Calculated properties

## polar orthorhombic (Pca21) ZrO2 with Ti on 12.5% of the cation sites, (111)-oriented film at -2% epitaxial strain, biaxial, one Zr28Ti4O64 special quasirandom structure, uniform switching through the t-phase
GGA-PBEsol results
remark: the same calculation in r2SCAN+rVV10 missed its lab check; the tetragonal structure is distorted; real films switch at far lower fields
homogeneous-switching coercive field from the path's steepest slope, forward: 11.1 MV/cm
intrinsic coercive field for backward switching, from the steepest slope of the energy path: 9.5 MV/cm

## alpha-quartz silicon(IV) oxide, nearest-neighbor H_i–N_O pair, net magnetization 1 μB (q = -1), 0 μB (q = -2), metastable geometry for q = -2
HSE results
remark: one charge is never the lowest (negative U); the pair isn't bound at some charges; one vibration describes it poorly; such values missed their lab check
S (q = -1, from the q = -2 geometry): 22
effective vibrational energy ħΩ of the charge -1 state along the -1/-2 configuration coordinate: 107 meV
effective vibrational energy ħΩ of the charge -2 state along the -1/-2 configuration coordinate: 57 meV
emission FWHM at 0 K for hole capture in charge state -2: 0.60 eV

## amorphous indium gallium zinc oxide with an atomic ratio of In:Ga:Zn = 2:1:2, O atom (bonded to 2 In and 2 Zn; 3.89 Å from the defect) at an O vacancy (charge 0; the missing O was bonded to 2 Ga and 1 Zn; nearest metals Ga at 1.3 Å, Zn at 1.9 Å, Ga at 2.7 Å, Zn at 2.8 Å and In at 3.4 Å)
r²SCAN results
remark: not checked against measurements; a learned potential made the glass; includes a lasting rearrangement of the glass; with the core hole its sign may differ
initial-state ΔBE(O 1s) vs. the O mean in the defect-free film: -0.76 eV
change in the atom's initial-state O 1s binding energy on introducing the defect: -0.13 eV

## hydroxylated monoclinic (-111) HfO2 with surface densities of 2.3 × 10¹⁴ cm⁻² terminal OH, 2.3 × 10¹⁴ cm⁻² bridging OH and 2.3 × 10¹⁴ cm⁻² H2O, Mo atom (bonded to 2 O and 2 Cl, and to 2 O of the surface) of intact adsorbed MoO2Cl2, surface coverage 0.76 nm⁻²
r²SCAN+rVV10 results
remark: a bond of the surface opens
minimum Mo–O bond length: 1.68 Å
largest bond length d(Mo–O): 1.77 Å
minimum Mo–Cl bond length: 2.30 Å
largest bond length d(Mo–Cl): 2.55 Å
length of the shortest bond from molybdenum to surface oxygen: 2.01 Å
longest adsorbate–surface Mo–O bond: 2.25 Å

## W solute at the fcc Rh Σ3 (111)[1-10] STGB (coherent twin), dopant on Rh site, 1.33 dopant atoms/nm²
r²SCAN + Landauer transport results
remark: this method missed its lab check on pure metals' clean boundaries; may not be converged
RA_doped − RA_clean: 0.0625 fΩ m²
Sharvin-corrected specific resistance: 0.136 fΩ m²
average electron reflection coefficient: 23.1 %
Landauer conductance per unit area: 1.700 ×10¹⁵ S/m²

## ZnMgSe2 (space group P-4m2), point defect In_Zn, ordered alloy, elemental reference states for all atomic chemical potentials
rev-vdW-DF2 with HSE06 band edges results
remark: not checked against measurements
defect formation energy E^f for a mid-gap Fermi level: 0.46 eV
equilibrium charge state for a mid-gap Fermi level: 1 e

## (100) LiF surface, ligand transfer F* + SOCl2 → Cl* + SOFCl, which hands Cl to a top Li atom (originally bonded to 5 F), 1.18 nm^2 surface supercell
r²SCAN+rVV10 results
remark: this method missed its lab check on barriers; a lower path may exist
Ea from the adsorbed state: 1.16 eV
energy of the TS referenced to the separated reactants: 0.72 eV
reverse activation barrier relative to the adsorbed products: 0.94 eV
highest overall barrier between any state and a later state, with the desorption step counted: 1.16 eV

## adsorbate-free β-Si3N4(0001), C atom (bonded to H and 2 C, and to Si of the surface) of intact adsorbed hexafluoroacetylacetone (enol), surface coverage 0.67 nm⁻²
HSE06 ΔSCF on r²SCAN+rVV10 geometries results
remark: its lab check passed, but had no case like this; the surface is metastable, as it has a lower form; at best metastable, as a reacted form is lower
C 1s binding energy (referenced to the vacuum level of the adsorbate-free surface, calibrated to one measured line): 290.90 eV

## NH3* dissociation to NH2* and H* on the Al/Co-terminated CoAl(110) surface at a preadsorbed Al(CH3) coverage of 6.6 nm⁻², cell cross-section 0.91 nm^2
harmonic transition-state theory on RPBE//rev-vdW-DF2 results
remark: the layer rearranges into a higher form than its reference, and a lower one may exist; the reactant is unbound in this method, so this means little
log10 of the rate constant of the forward reaction in s⁻¹ at 200 °C: -0.1
log10 of the rate constant of the forward reaction in s⁻¹ at 300 °C: 2.1
log10 of the rate constant of the forward reaction in s⁻¹ at 400 °C: 3.7

## Ge_Si defect 2.6 Å beneath the Si/Ti-terminated (0001) surface of Ti5Si3
BEEF-vdW on rescaled rev-vdW-DF2 geometries results
remark: the same calculation in rev-vdW-DF2 missed its lab check on pure metals
substitutional formation energy E_form (Ge supplied by solid germanium, Si removed to solid silicon): 0.29 eV

## N adatom on free-standing monolayer MoSi2N4
r²SCAN+rVV10 results
remark: not checked against measurements
binding energy of the free neutral atom to the sheet (positive if bound): 0.11 eV

## ruthenium monosilicide (RuSi) (space group Pm-3m), one Br atom captured by the Ru monovacancy, Br neighboring 8 Si and 4 Ru, vacancy creation included, reference states: Br2(g) for added Br, elemental ruthenium for removed Ru
r²SCAN+rVV10 on rescaled r²SCAN geometries results
remark: not checked against measurements
solution energy without ZPE correction: 7.78 eV
ΔE_sol (with r2SCAN ZPE correction): 7.80 eV

## nickel (Ni) (space group Fm-3m), [11-2]-oriented open step edge on the (111) face, no reconstruction, monolayer-high, from the (132) vicinal surface with 4.9 Å wide terraces
LDA on rescaled PBEsol geometries results
remark: the same calculation in r2SCAN+rVV10 missed its lab check
ledge formation energy per edge repeat unit: 927 meV
step energy per unit length: 221.0 meV/Å

## MoF6* → MoF5* + F* on Mo(321) precovered with 5.4 Al/nm², cell cross-section 1.11 nm^2
rev-vdW-DF2 results
Mo–F distance in the transition state, breaking bond: 2.28 Å
transition-state imaginary-mode wavenumber with immobile slab atoms, sign dropped: 196 1/cm
q_Bader(ads) at the TS: -2.48 e
ZPE correction to Ea,fwd: -0.02 eV

## β-ZrF4(-111), ligand transfer F* + AlH(CH3)2 → H* + AlF(CH3)2, which hands H to a top Zr atom (originally bonded to 6 F), 1.80 nm² cell
rev-vdW-DF2//r²SCAN+rVV10 results
remark: not checked against measurements
adsorption energy E_ads prior to reaction, with negative values for exothermic adsorption: -1.30 eV
reaction energy at infinite separation of both reactants and products: 0.56 eV
reaction energy before product desorption, relative to the separated reactants: -0.89 eV
desorption energy (E_des) of the gas-phase product: 1.45 eV
energy of the separated products relative to the separated reactants, in the most stable surface configuration found: 0.34 eV

## adsorbate-free Ge(100) with buckled Ge-Ge dimers in a p(2×2) arrangement, C atom (in C9H17N2Zr; bonded to 3 H and N; one of 4 alike) of the adsorbed product of the step ZrCp(NMe2)3 → Zr(C5H5)(NMe2)2* + NMe2*, surface coverage 0.78 nm⁻²
HSE06 ΔSCF on r²SCAN+rVV10 geometries results
remark: not checked against measurements; the product may have lower forms
ΔBE(C 1s) relative to C bound to 3 H and N in CpZr(NMe2)3 vapor: -0.21 eV

## gaseous Cu(OiPr), name: isopropoxocopper
binary-encounter-Bethe (BEB) theory on G0W0 levels//ωB97X-D3(BJ) results
remark: not checked against measurements
total electron-impact ionization cross section at 70 eV: 14.6 Å²
total electron-impact ionization cross section at 100 eV: 14.7 Å²
total electron-impact ionization cross section at 200 eV: 12.7 Å²
total electron-impact ionization cross section at 500 eV: 8.17 Å²
total electron-impact ionization cross section at 1000 eV: 5.18 Å²

## monoclinic zirconium(IV) oxide, nearest-neighbor F_i–Si_Zr pair, charge -1, C1 symmetry, local vibrational mode: the highest of 4, shared by the defect's Si and F
HSE06 at r²SCAN's lattice results
remark: its lab check passed, but had no case like this
harmonic frequency ω: 1075 1/cm

## bare Al(111) substrate, ordered monolayer of the carboxylic acid C19H38O2 (R-COOH → RCOO* + ½ H2, R = octadecyl), Γ = 4.15 molecules nm⁻², 2/cell
r²SCAN+rVV10 on rev-vdW-DF2 geometries results
remark: not checked against measurements; a thicker slab binds a little more weakly
grafting energy per molecule from the vapour onto the ungrafted surface (favourable when negative): -3.26 eV

## uncovered Cu2O (111) crystal face, etch step SOCl2(g) → Cl (on 1 Cu) + SOCl (on 3 Cu), with the surface's Cu-Cu and Cu-Cu formed, and Cu-Cu, Cu-Cu, Cu-Cu and Cu-Cu parted (SOCl2 breaking its S-Cl bond), supercell cross-section 1.24 nm²
r²SCAN+rVV10 results
remark: not checked against measurements; no saddle was found; the surface is metastable, as it has a lower form
kinetic barrier from the starting point of the reaction pathway: 0.00 eV

## reaction Ir(CH2CHCH2)(CH2CCH2)* → Ir(CH2CHCH2)* + CH2CCH2* on Si-terminated IrSi(011) (axes b < a < c) precovered with 15.3 Si per nm², cell cross-section 1.57 nm^2
rev-vdW-DF2 results
remark: this method missed its lab check on clean surfaces' barriers; the surface itself rearranges; an adsorbed state may be short-lived; the saddle has no imaginary mode on a rigid slab; the layer is metastable; the saddle is mainly another motion than the bond's breaking
transition-state energy relative to the separately adsorbed products: 2.68 eV

## perovskite BaTiO3 with 2 La for Ba and 2 Sc for Ti in 8 formula units, one quasi-random cell, stress-free, space group Cm
r²SCAN+rVV10 results
remark: not checked against measurements
oxygen character of the valence-band-edge states: 0.98
Ti character of the CBM: 0.87
O character of the CBM: 0.10

## a-InZnO (In:Zn = 1:5), Zn atom (bonded to 4 O; 3.11 Å from the defect) at an O vacancy with one H 2.7 Å away (charge -1; as H on metal; the missing O was bonded to 4 Zn; the metals nearest to the vacant site are Zn at 1.6 Å, Zn at 1.7 Å, Zn at 1.7 Å, Zn at 2.8 Å and Zn at 3.1 Å)
LAK on r²SCAN geometries results
remark: such values missed their lab check; a learned potential made the glass; metals trap two of the electrons, and in HSE06 such forms are almost never as stable as charge +1
C_Q (e²qQ/h) of ⁶⁷Zn: 14.2 MHz

## the reaction Ti(N(CH3)2)2Cl2* → Ti(N(CH3)2)2Cl* + Cl* on Al-terminated Al3Ti(110) precovered with 8.6 C per nm², 1.4 nm² cell
r²SCAN+rVV10//rev-vdW-DF2 results
remark: the same calculation in rev-vdW-DF2 missed its lab check on clean surfaces' barriers; the layer has a lower arrangement that the search missed; the barrier may be too high, as the path starts above the reactants' lowest state; the surface itself rearranges; counts from the reactant's rearranged layer; may include a further rebuilding of the surface; the barrier may be too low, as DFT didn't follow the whole path
apparent activation energy relative to the gas-phase reactant: -3.59 eV
coverage-induced shift of the transition-state energy from its clean-surface value, both relative to the gas phase: -1.79 eV